First-principles data

We ran HSE06 hybrid DFT on Li2C2N2SeS (P1) (P1 order with 56% unlike pairs) and found that its calculated electronic band gap is 5.32 eV. When KAlF4 (P4/mbm) is calculated with HSE06@PBE, the calculated electronic band gap is 9.46 eV. We ran HSE12s on RuB (P-6m2) (4.5 GPa) and found that its calculated electronic band gap is 0.00 eV. When ZrSnS₂Se₂ (P3m1) (-1.2% (0001) biaxial strain) is calculated with DFT (PBEsol), the calculated electronic band gap is 0.35 eV.